formula, space group, case, functional, remark, formation energy [eV], lab value
SrCu₃Ge₂, P6₃/mmc, "neutral Srᵢ defect, 36-atom host supercell, chemical potentials taken from the elemental phases", r2SCAN+SOC, doubtful: it includes the strain energy of another functional's geometry, 2.6, -
YSO, Cmce, "neutral V(O) defect, 36-atom host supercell, chemical potentials taken from the elemental phases", r2SCAN+rVV10, -, 7.0, -
La2HfRh4Ge3, P-4m2, "neutral Rh vacancy (site 2 of 3), 30-atom cell, from the pure elements", r2SCAN meta-GGA, -, 2.2, -
LaScPd₂, P4/mmm, "neutral Pd(Sc) defect, 32-atom host supercell, chemical potentials taken from the elemental phases", r2SCAN meta-GGA, -, 0.9, -
CsHgAlF₆, P312, "neutral Hgᵢ defect, 27-atom host supercell, chemical potentials taken from the elemental phases", SevenNet-l3i5 (machine-learned potential), -, 0.5, -
Sr₄PbSe₅, I4/m, "neutral Pb(Sr) defect, 30-atom host supercell, chemical potentials taken from the elemental phases", SevenNet-0+D3(BJ) (machine-learned potential), -, 3.1, -
Zr₆AuBi₂, P31m, "neutral Hᵢ defect, 27-atom host supercell, chemical potentials taken from the elemental phases", BLYP, doubtful: it includes the strain energy of another functional's geometry, -0.6, -
TaNb₇As₃P₅, C2, "neutral V(As) defect (next to 6 Nb), 32-atom host supercell, chemical potentials taken from the elemental phases", r2SCAN meta-GGA, -, 4.0, -
UAuCu₄, F-43m, "neutral U(Au) defect, 24-atom host supercell, chemical potentials taken from the elemental phases", PET-OMat-S (machine-learned potential), not the ground state, 1.4, -
TaMoCuAl₈, Cm, "neutral V(Al) defect (next to 8 Al, 2 Cu and 2 Ta), 33-atom host supercell, chemical potentials taken from the elemental phases", r2SCAN meta-GGA, -, 1.6, -
La₂ZrPd₉, P4/mmm, "neutral V(Pd) defect (site 4 of 4), 24-atom host supercell, chemical potentials taken from the elemental phases", PET-MAD-S 1.6 (machine-learned potential), -, 1.8, -
Ga6AlSb7, P1, "neutral Ga vacancy (site 3 of 6), 28-atom cell, from the pure elements", PBEsol+D3, doubtful: it includes the strain energy of another functional's geometry, 2.2, -
Y6As2SbBi3, P-1, "neutral Y vacancy (next to 3 As and 3 Bi), 36-atom cell, from the pure elements", HSE06 hybrid DFT, doubtful: it includes the strain energy of another functional's geometry, 5.1, -
MgHfCuZn, F-43m, "neutral Mg vacancy, 32-atom cell, from the pure elements", r2SCAN meta-GGA, -, 2.3, -
InAl₃AsSb₃, Amm2, "neutral As(In) defect, 32-atom host supercell, chemical potentials taken from the elemental phases", DFT (PBEsol), -, 1.4, -
AgGaBr₂I₂, P1, "neutral Heᵢ defect, 30-atom host supercell, chemical potentials taken from the elemental phases", LAK, doubtful: it includes the strain energy of another functional's geometry, 0.2, -
La₅B₂N₄O₂, P-1, "neutral V(B) defect, 26-atom host supercell, chemical potentials taken from the elemental phases", HSE06 hybrid DFT, doubtful: it includes the strain energy of another functional's geometry, 3.2, -
HfTi7N8, Cmmm, "neutral Ti vacancy (site 3 of 4), 32-atom cell, from the pure elements", r2SCAN+SOC, -, 2.9, -
Cu₂ZrSSeTe, P-1, "neutral Cu(S) defect, 24-atom host supercell, chemical potentials taken from the elemental phases", DFT (PBEsol), doubtful, 4.1, -
La₂Ni₄AgP₃, P-4m2, "neutral V(La) defect, 30-atom host supercell, chemical potentials taken from the elemental phases", r2SCAN meta-GGA, doubtful: it includes the strain energy of another functional's geometry, 4.2, -
MnWN₂, P6₃/mmc, "neutral V(N) defect, 32-atom host supercell, chemical potentials taken from the elemental phases", MACE-MPA-0 (machine-learned potential), -, 1.3, -
Cd₈Se₅Te₃, Pm, "neutral V(Cd) defect (site 4 of 8), 32-atom host supercell, chemical potentials taken from the elemental phases", optB88-vdW, doubtful: it includes the strain energy of another functional's geometry, 2.5, -
Sn₂Ge₅C, Pm, "neutral V(Sn) defect (next to 3 Ge and 1 Sn), 32-atom host supercell, chemical potentials taken from the elemental phases", HSE06 hybrid DFT, doubtful: it includes the strain energy of another functional's geometry, 1.0, -
ScV₄Al₈, I4/mmm, "neutral Sc(V) defect, 26-atom host supercell, chemical potentials taken from the elemental phases", DFT (PBEsol), -, 0.9, -
Hf₂ZrGeO₈, I-42m, "neutral Fᵢ defect, 24-atom host supercell, chemical potentials taken from the elemental phases", SevenNet-l3i5+D3(BJ) (machine-learned potential), -, 0.8, -
NbFeNiGa, I-4m2, "neutral Ni vacancy, 32-atom cell, from the pure elements", r2SCAN meta-GGA, -, 1.1, -
La6SiP2Se3, C2/m, "neutral P vacancy, 36-atom cell, from the pure elements", HSE06 hybrid DFT, doubtful: it includes the strain energy of another functional's geometry, 4.2, -
Na, Im-3m, "neutral Na vacancy, 32-atom cell, from the pure elements", DFT-LDA, -, 0.4, "Na (bcc, Im-3m): vacancy formation energy 0.4 eV (approximate, may include vacancy clusters)"
CaFe₄Al₈, I4/mmm, "neutral V(Fe) defect, 26-atom host supercell, chemical potentials taken from the elemental phases", DFT (PBEsol), doubtful: it relaxed to a cell whose proportions differ from the given one's by over 8%, 1.9, -
Ga5As2Sb3, Cm, "neutral Ga vacancy (site 3 of 5), 30-atom cell, from the pure elements", vdW-DF3-opt1, doubtful: it includes the strain energy of another functional's geometry, 2.3, -
ScTi₂Ga₄, I4/mmm, "neutral V(Ga) defect, 28-atom host supercell, chemical potentials taken from the elemental phases", MACE-MPA-0 (machine-learned potential), -, 2.1, -
Mg₂Ir₅AlB₂, P4/mbm, "neutral V(Ir) defect (14-fold site), 40-atom host supercell, chemical potentials taken from the elemental phases", HSE06 hybrid DFT, doubtful: it includes the strain energy of another functional's geometry, 2.5, -